Computed values

Crystal & Case & Theory & Remark & Result \\
\hline
Zn2SnO4 (P4122) with Ga on 3.12% of the Zn sites (7.7×10²⁰ cm⁻³) & periodic array of neutral dopants, site beside 6 O, at the undoped r2SCAN lattice, site symmetry 2, no spin-orbit coupling & TASK on r²SCAN geometries & not checked against measurements; another form is close in energy, and other methods may prefer it & number of conduction-band electrons per donor 1 \\
Cl-doped 2H-MoSe2 (P63/mmc) with 1.56% of Se sites substituted (5.0×10²⁰ cm⁻³) & bulk layered crystal, periodic neutral dopants, undoped r2SCAN+rVV10 lattice, site symmetry 3m, no SOC & LAK on r²SCAN+rVV10 geometries & not checked against measurements; another form is close in energy, and other methods may prefer it; one dopant per cell can't show mixed charge states & number of conduction-band electrons per donor 1 \\
heavily doped InGaZnO4 (R3m) in which 1.4×10²¹ lutetium atoms per cm³ replace 11.1% of the zinc atoms & gallium and zinc occupying different crystal layers, neutral dopant superlattice, r2SCAN cell parameters of the undoped host, SOC excluded & LAK on r²SCAN geometries & not checked against measurements & number of conduction-band electrons per donor 1 \\
AlN (P63mc) with O on 1.39% of the N sites (6.7×10²⁰ cm⁻³) & periodic array of neutral dopants, at the undoped r2SCAN lattice, no spin-orbit coupling & r²SCAN & not checked against measurements; one dopant per cell can't show mixed charge states & number of conduction-band electrons per donor 1 \\
hafnium-doped α-Ga2O3 (R-3c), 6.25% Ga-site substitution, 2.6×10²¹ cm⁻³ & neutral dopants arranged periodically, fixed undoped r2SCAN cell, without spin-orbit interaction & LAK on r²SCAN geometries & not checked against measurements & number of conduction-band electrons per donor 1 \\
cubic SrTiO3 (Pm-3m) doped with Cl on 4.17% of the O sites (2.1×10²¹ cm⁻³) & neutral dopants arranged periodically, fixed undoped r2SCAN cell, without spin-orbit interaction & LAK on r²SCAN geometries & not checked against measurements; forms that distort the whole host were lower & number of conduction-band electrons per donor 1 \\
P42/mnm SnO2 containing 5.7×10²⁰ Br atoms/cm³ in place of 1.04% of the O atoms & neutral dopant superlattice, r2SCAN cell parameters of the undoped host, mm2 (C_2v) symmetry at the dopant, SOC excluded & TASK on r²SCAN geometries & not checked against measurements; another form is close in energy, and other methods may prefer it & number of conduction-band electrons per donor 1 \\
Cl-doped cubic ZnS (F-43m) with 3.12% of the S sites substituted (8.0×10²⁰ cm⁻³) & neutral dopants arranged periodically, fixed undoped r2SCAN cell, without spin-orbit interaction & HSE06 on r²SCAN geometries & not checked against measurements & number of conduction-band electrons per donor 1; computed undoped host band gap 3.357 eV \\
MgZnO2 (Pmc21) with 6.25% of the Zn sites occupied by Ga (1.3×10²¹ cm⁻³) & ordered alloy, neutral dopants in a periodic supercell, undoped r2SCAN lattice parameters, without SOC & r²SCAN & not checked against measurements & number of conduction-band electrons per donor 1 \\
tin-doped α-Ga2O3 (R-3c), 3.12% Ga-site substitution, 1.3×10²¹ cm⁻³ & neutral dopants arranged periodically, fixed undoped r2SCAN cell, without spin-orbit interaction & r²SCAN & not checked against measurements & number of conduction-band electrons per donor 1 \\
InN (P63mc) with Ge on 1.39% of the In sites (4.5×10²⁰ cm⁻³) & periodic array of neutral dopants, at the undoped r2SCAN lattice, no spin-orbit coupling & LAK on r²SCAN geometries & not checked against measurements & number of conduction-band electrons per donor 1 \\
Se-doped InAlP2 (P4̅m2), 6.25% Se_P, 1.4×10²¹ cm⁻³ & ordered alloy, neutral dopants in a periodic supercell, undoped r2SCAN lattice parameters, without SOC & r²SCAN & not checked against measurements & number of conduction-band electrons per donor 1 \\
Al-site-doped AlAs (F-43m) with 3.4×10²⁰ Si atoms per cm³ (1.56% of that sublattice) & neutral dopants arranged periodically, fixed undoped r2SCAN cell, without spin-orbit interaction & TASK on r²SCAN geometries & not checked against measurements & number of conduction-band electrons per donor 1 \\
substitutionally Ga-doped w-CdSe (P6_3mc), Ga on 6.25% of the Cd sites, 1.1×10²¹ cm⁻³ & periodically repeated neutral impurity, at the pure host's r2SCAN+rVV10 lattice constants, SOC not included & r²SCAN & not checked against measurements; one dopant per cell can't show mixed charge states & number of conduction-band electrons per donor 1 \\
BP (F-43m) with S on 1.56% of the P sites (6.7×10²⁰ cm⁻³) & periodic array of neutral dopants, at the undoped r2SCAN lattice, no spin-orbit coupling & r²SCAN & not checked against measurements & number of conduction-band electrons per donor 1 \\
Al-site-doped AlP (F-43m) with 7.6×10²⁰ Si atoms per cm³ (3.12% of that sublattice) & neutral dopants arranged periodically, fixed undoped r2SCAN cell, without spin-orbit interaction & HSE06 on r²SCAN geometries & not checked against measurements & number of conduction-band electrons per donor 1; computed undoped host band gap 2.285 eV \\
heavily Te-doped GaAlAs2 (P-4m2) with 3.12% substitution on the As sublattice (6.8×10²⁰ cm⁻³) & ordered alloy, neutral dopants in a periodic supercell, undoped r2SCAN lattice parameters, without SOC & r²SCAN & not checked against measurements & number of conduction-band electrons per donor 1 \\
cubic SrTiO3 (Pm-3m) doped with Nb on 12.5% of the Ti sites (2.1×10²¹ cm⁻³) & neutral dopants arranged periodically, fixed undoped r2SCAN cell, without spin-orbit interaction & TASK on r²SCAN geometries & not checked against measurements; forms that distort the whole host were lower & number of conduction-band electrons per donor 1 \\
heavily doped InGaZnO4 (R3m) in which 1.4×10²¹ rhenium atoms per cm³ replace 11.1% of the zinc atoms & crystal with distinct Ga and Zn layers, neutral supercell doping, frozen undoped r2SCAN lattice, site point group 1, scalar-relativistic (no SOC) & HSE06 on r²SCAN geometries & not checked against measurements; another form is close in energy, and other methods may prefer it; one dopant per cell can't show mixed charge states & number of conduction-band electrons per donor 1 \\
diamond (Fd-3m) with As on 3.12% of the C sites (5.5×10²¹ cm⁻³) & periodic array of neutral dopants, at the undoped r2SCAN lattice, no spin-orbit coupling & r²SCAN & not checked against measurements & number of conduction-band electrons per donor 1 \\
BAs (F-43m) with a substitutional tin concentration of 2.3×10²¹ cm⁻³ (6.25% of the boron sublattice) & neutral dopants arranged periodically, fixed undoped r2SCAN cell, without spin-orbit interaction & HSE06 on r²SCAN geometries & not checked against measurements & number of conduction-band electrons per donor 1; computed undoped host band gap 1.820 eV \\